r2SCAN+U run on FeTaO4 (C2/m) finished: net moment = 0.00 μB/atom
r2SCAN+U run on SrGe2VO7 (C2) finished: net moment = 0.09 μB/atom
r²SCAN run on Rb₂HgF₅ (C2/c) finished: net moment = 0.00 μB/atom
r2SCAN+U run on Fe₂Cr₃O₁₂ (P2₁/c) finished: net moment = 0.00 μB/atom
r²SCAN run on Sr5Co2N4 (P4/ncc) finished: net moment = 0.00 μB/atom
r²SCAN run on Cu₂NpSb₂O₄Se₂ (C2/m) finished: net moment = 0.27 μB/atom
r²SCAN run on CaCo₄Sn₂Ge₄ (I-42m) finished: net moment = 0.00 μB/atom
r2SCAN+rVV10 run on Nb₃WSe₂S₆ (Imm2) finished: net moment = 0.16 μB/atom
r²SCAN run on Gd₂YMg₃Pd₂Au (Amm2) finished: net moment = 0.00 μB/atom
r2SCAN+U run on TlAgNpBr₆ (P-31c) finished: net moment = 0.33 μB/atom
r²SCAN run on InPaV₂O₈ (I-4) finished: net moment = 0.17 μB/atom
r²SCAN run on CrMn₂InN (P4/mmm) finished: net moment = 0.00 μB/atom